Simulation summary

Calculations on the reaction Co(CO)2* + H2 → CoH(CO)2* + H* (with that H on an atom that held the fragment) on a-SiO2/O-Co(CO)2* with 4.1 OH nm⁻², formed via O-H* + CoCp(CO)2 → O-Co(CO)2* + CpH (1.45 nm² cell) with optB88-vdW//r2SCAN+rVV10 (remark: not checked against measurements; a higher saddle may lie on the way; a lower path may exist; one patch of a glass that a learned potential made; other bonds change too; the precursor's own reaction is doubtful; the slab has a lower form) yield an Ea from the adsorbed state of 0.79 eV and a TS energy relative to separated reactants of 0.73 eV. With transition-state theory on r2SCAN+rVV10, we obtain for the reaction Ru(EtCp)2 → C14H17Ru* + H* (by C-H scission; Ru(EtCp)2 = bis(ethylcyclopentadienyl)ruthenium) at a full inhibitor layer of 1-octanethiol (bound by OctSH → C8H17S* + ½ H2; 5.7 per nm²) on bare Ru(0001) (1.57 nm² cell, gas at 10 Pa) (remark: not checked against measurements; from a constrained structure, not a true saddle; the final products' energy is unknown; the inhibitors move aside, over an unknown barrier; with estimated vibrations) a log10 of the net turnover frequency in s⁻¹ at 150 °C, neglecting competing reactions of -94.9, a log10 of the net turnover frequency in s⁻¹ at 250 °C, neglecting competing reactions of -77.1 and a log10 of the net turnover frequency in s⁻¹ at 350 °C, neglecting competing reactions of -64.9. With RPBE//r2SCAN+rVV10, we obtain for the reaction C2H3O2* + H2 → AcOH + H* at a full inhibitor layer of acetic acid (bound by AcOH → C2H3O2* + ½ H2; 7.2 per nm²) on bare Pt(111) surface (1.67 nm² cell) (remark: r2SCAN+rVV10 missed its lab check on layers' densities and losses) a TS energy relative to separated reactants of 0.59 eV, a maximum barrier from a local minimum on the reaction path of 0.17 eV, an energy change of reaction from isolated reactants to adsorbed products of -0.62 eV, a reaction energy from the separated reactants to the separated products of -1.45 eV and an energy of desorption of the volatile product of -0.83 eV. Calculations on H2O adsorbed on a full inhibitor layer of pyrrole (bound by pyrrole → C4H4N* + ½ H2; 4.7 per nm²) on bare W(110) surface (1.48 nm² cell) with r2SCAN+rVV10 yield a d_min(H_molecule–C_surface) of 1.94 angstrom and a net Bader charge on the adsorbed molecule of -0.05 e. Calculations on the reaction [C6H5N]H* + AlHMe2 → [C6H5N]AlHMe* + CH4 (AlHMe2 = hydridodimethylaluminium) at a full inhibitor layer of aniline (bound by aniline → C6H6N* + ½ H2; 4.5 per nm²) on clean TiN (100) facet (1.78 nm² cell, gas at 10 Pa) with transition-state theory on rev-vdW-DF2//r2SCAN+rVV10 (remark: not checked against measurements; from a constrained structure, not a true saddle; the top may be a constrained point on the way into the layer; with estimated vibrations) yield a log10 of the net turnover frequency in s⁻¹ at 150 °C, neglecting competing reactions of -10.7, a log10 of the net turnover frequency in s⁻¹ at 250 °C, neglecting competing reactions of -9.1 and a log10 of the net turnover frequency in s⁻¹ at 350 °C, neglecting competing reactions of -8.0. With transition-state theory on rev-vdW-DF2//r2SCAN+rVV10, we obtain for the reaction [C2H3O2]* + HfI4 → I* + [C2H3O2]HfI3* at a full inhibitor layer of acetic acid (bound by AcOH → C2H3O2* + ½ H2; 6.7 per nm²) on bare Cu(111) surface (1.48 nm² cell, gas at 10 Pa) (remark: not checked against measurements; from a constrained structure, not a true saddle; the top may be a constrained point on the way into the layer; with estimated vibrations) a log10(k/s⁻¹) from the adsorbed state at 250 °C of 9.4 and a log10 of the fraction of impinging molecules that react at 250 °C of -5.8. With rev-vdW-DF2//r2SCAN+rVV10, we obtain for the reaction O-[C6H12BO2]* + Hf(NMe2)4 → O-Hf(NMe2)3* + [C6H12BO2]NMe2 (Hf(NMe2)4 = tetrakis(dimethylamido)hafnium) at a full inhibitor layer of pinacolborane (bound by HBpin + H* → BC6H12O2* + H2; 3.3 per nm²) on amorphous HfO2 with 6.7 OH per nm² (1.19 nm² cell) (remark: not checked against measurements; from a constrained structure, not a true saddle; one patch of a glass that a learned potential made) a TS energy relative to separated reactants of 6.32 eV and an Ea from the adsorbed state of 6.92 eV. Calculations on the reaction O-H* + Ru(acac)2(CO)2 → O-Ru(acac)(CO)2* + Hacac (Ru(acac)2(CO)2 = bis(acetylacetonato)dicarbonylruthenium) on a-Al2O3 (7.2 OH/nm²) (2.22 nm² cell, gas at 10 Pa) with transition-state theory on ωB97M-V//r2SCAN+rVV10 (remark: r2SCAN+rVV10 missed its lab check on sticking probabilities; one patch of a glass that a learned potential made; the slab has a lower form) yield an activation energy of the reaction from the adsorbed state, from the local Arrhenius slope at 250 °C of 1.77 eV, a log10(k/s⁻¹) from the adsorbed state at 250 °C of -2.9, a common logarithm of the rate coefficient for the reverse process (per second) at 250 °C of 5.8 and a log10 of the fraction of impinging molecules that react at 250 °C of -11.5. Calculations on tetrakis(dimethylamido)zirconium adsorbed on a full inhibitor layer of acetic acid (bound by AcOH + OH* → C2H3O2* + H2O; 4.5 per nm²) on monoclinic ZrO2(-111), hydroxylated (4.5 bridging OH per nm²) (1.33 nm² cell) with r2SCAN+rVV10 yield a d_min(H_molecule–Zr_surface) of 2.74 angstrom, a vertical position of the precursor's Zr atom relative to the topmost non-hydrogen atom of the unperturbed layer, positive above of 2.3 angstrom and a net Bader charge on the adsorbed molecule of 0.03 e. Calculations on the reaction [C6H6N]* + Si(OH)(OtBu)3 → OH* + [C6H6N]Si(OtBu)3* (Si(OH)(OtBu)3 = tris(tert-butoxy)(hydroxy)silane) at a full inhibitor layer of aniline (bound by aniline → C6H6N* + ½ H2; 2.6 per nm²) on bare Mo(110) surface (1.54 nm² cell) with rev-vdW-DF2//r2SCAN+rVV10 (remark: not checked against measurements) yield a TS energy relative to separated reactants of 1.71 eV, an Ea from the adsorbed state of 2.56 eV and an energy change of reaction from isolated reactants to adsorbed products of 0.27 eV.